Simulation summary

H-covered Si(001)-2×1, strained by −3.0% in its plane, neutral S atom on Si's site, 2.22 nm² cell | r²SCAN+rVV10 (remark: a carrier lies partly on the slab's underside; includes a rearrangement of the surface; its k-points omit Γ, so the gap may be too wide) | E<sub>HOMO</sub> − E<sub>vac</sub> of the slab with S in the top atomic layer: -4.83 eV | LUMO of the slab with S in the top atomic layer vs. vacuum: -3.83 eV | highest occupied level of the slab with S in the second atomic layer, relative to vacuum: -4.76 eV | E<sub>LUMO</sub> − E<sub>vac</sub> of the slab with S in atomic layer 2: -3.99 eV
H/Si(100)-(2×1) with H-Si-Si-H dimers, etch step (*Si)SiBr3 + Br2(g) → *SiBr + SiBr4(g) (Br2 breaking the last Si-Si back bond; once the site has reacted with 2 HBr), cell area 1.18 nm² | r²SCAN+rVV10 (remark: its k-points omit Γ, so the gap may be too wide; may include the relief of strain in an etched pit) | highest occupied orbital energy ε<sub>HOMO</sub> of the slab relative to E<sub>vac</sub> (post-step, any volatile product removed): -5.41 eV | lowest unoccupied energy level of the slab relative to vacuum after the reaction step and removal of any gaseous product: -3.56 eV
bare amorphous Al2O3, etch step *AlF + HF(g) → *AlF-F + H (on 1 O) (HF splitting its H-F bond; once the site has reacted with 1 HF), at a site with one Al that starts bonded to F at 1.66, O at 1.71, O at 1.79 and O at 1.83 Å, 1.11 nm² cell | r²SCAN+rVV10 (remark: one patch of a glass that a learned potential made) | slab HOMO energy vs. vacuum before the reaction step: -7.47 eV | vacuum-aligned LUMO level of the starting slab: -3.07 eV | μ<sub>⊥</sub>(TS) − μ<sub>⊥</sub>(initial surface) per cell, positive toward the vacuum: -0.27 e Å
hydroxylated MgO(111) with 13.1 OH per nm² in bridging sites, etch step *Mg + *OH + HF(g) → *Mg-F + H2O(g) (HF turning OH into H2O), cell area 0.91 nm² | r²SCAN+rVV10 | slab HOMO energy vs. vacuum before the reaction step: -3.82 eV | vacuum-aligned LUMO level of the starting slab: -0.59 eV | highest occupied orbital energy ε<sub>HOMO</sub> of the slab relative to E<sub>vac</sub> (post-step, any volatile product removed): -4.11 eV | lowest unoccupied energy level of the slab relative to vacuum after the reaction step and removal of any gaseous product: -0.82 eV
hydrogen-covered AlN(000-1), reaction CH3(g) + H* → CH4(g) (abstraction by a radical) at a surface N atom, H atop 3 of 4 outermost atoms, 1.00 nm² lateral cell | r²SCAN+rVV10 (remark: its k-points omit Γ, so the gap may be too wide) | slab HOMO energy vs. vacuum before reaction: -4.28 eV | E<sub>LUMO</sub> − E<sub>vac</sub> of the slab before reaction: -0.69 eV | highest occupied orbital energy E<sub>HOMO</sub> of the reacted slab (vacuum level at zero, any gaseous product desorbed): -4.45 eV
(0001) face of 4H-SiC with one hydrogen atom bonded to every surface silicon atom, etch step (*C)3Si• + ClF3(g) → (*C)3SiF + ClF2(g) (the dangling bond taking F from ClF3), cell area 0.98 nm² | r²SCAN+rVV10 (remark: a structure isn't fully relaxed; on the hexagonally stacked one of this polytype's two terraces) | highest occupied orbital energy ε<sub>HOMO</sub> of the slab relative to E<sub>vac</sub> (post-step, any volatile product removed): -6.31 eV | lowest unoccupied energy level of the slab relative to vacuum after the reaction step and removal of any gaseous product: -3.49 eV | change in perpendicular dipole moment per cell from the starting surface to the end of the step (positive towards the vacuum, any evolved gas removed): -0.10 e Å
α-cristobalite SiO<sub>2</sub>(101) surface with 4.9 single silanol groups/nm², reaction Y-O-H* + SiH3(NiPr2) → Y-O-SiH3* + HNiPr2 (next cycle's ligand exchange; following O-H* + YCp3 → O-Y(C5H5)2* + CpH and then O-Y(C5H5)2* + H2O → O-Y(C5H5)(OH)* + CpH and then O-Y(C5H5)(OH)* + H2O → O-Y(OH)2* + CpH; the grafted Y is bonded to three O and one OH of the surface), cell area 1.63 nm² | r²SCAN+rVV10 (remark: a surface group had already gained or lost an atom, unlike in the equation; the reference surface relaxed to a lower form; the starting fragment isn't quite the equation's) | slab HOMO energy vs. vacuum before reaction: -6.81 eV | E<sub>LUMO</sub> − E<sub>vac</sub> of the slab before reaction: -1.25 eV | change in the slab's outward dipole per supercell on going from the initial surface to the saddle point: 0.05 e Å
unpassivated GaAs(110) surface, etch step (*As)2(*AsCl)GaCl → the surface without it + GaCl(g) (GaCl leaving; once the site has reacted with 1 Cl2), cell area 1.35 nm² | r²SCAN+rVV10 (remark: its k-points omit Γ, so the gap may be too wide) | slab HOMO energy vs. vacuum before the reaction step: -5.94 eV | vacuum-aligned LUMO level of the starting slab: -4.24 eV | highest occupied orbital energy ε<sub>HOMO</sub> of the slab relative to E<sub>vac</sub> (post-step, any volatile product removed): -5.66 eV | lowest unoccupied energy level of the slab relative to vacuum after the reaction step and removal of any gaseous product: -4.27 eV